formula; space group; functional; DOS within ~0.2 eV of E_F [states/eV per atom]; Drude ħω_p (rms average over x, y and z) [eV]; ab-plane unscreened plasma frequency [eV]; intraband plasma frequency ω_p (E ∥ c) [eV]; orientationally averaged ρλ figure of merit [10⁻¹⁶ Ω m²]; basal-plane ρλ [10⁻¹⁶ Ω m²]
NiAl4; R-3m; PBEsol; 0.418; 7.761; 7.471; 8.310; 8.329; 8.955